DFT results

DFT-HSE06 gives Si on Al's site next to a vacancy of Al in α-Al2O3 (R-3c) (charge +1, spin 3/2, about C3 symmetry, nucleus: Al with 6 O at 1.82 to 2.00 Å, 1.93 Å from the atom with the most spin, mean of 3 alike) (remark: the ground state is unsure; the isotropic part lacks core polarization) a ²⁷Al isotropic hyperfine coupling constant of -8.25 MHz and a ²⁷Al anisotropic hyperfine constant b (A∥ = a + 2b) of 0.46 MHz.
PBEsol on r2SCAN geometries predicts that one impact of a neutral 25 eV Ar atom on chlorinated monoclinic HfO2(-111), with 2.3 terminal Cl and 6.9 bridging Cl per nm² (incident along the normal, aimed at a point 0.1 Å from the highest atom, which is Cl, on a line that passes 0.07 Å from Cl 2.1 Å above the top and 0.70 Å from Hf 0.2 Å below the top, slab at 0 K) (remark: not checked against measurements; one trajectory, not a mean) has a net impact-induced energy change after slab relaxation, counting departed species at rest and taking the unimpacted slab plus free projectile as zero of 1.57 eV.